CuAuNb₂Sc₂ (#8), +1.5% biaxial strain in the (001) plane / DFT-PBEsol / volume: 17.9 Å³/atom
HfSnO4 (R-3m), at 10 GPa / SevenNet-l3i5 (machine-learned potential) / volume: 10.7 Å³/atom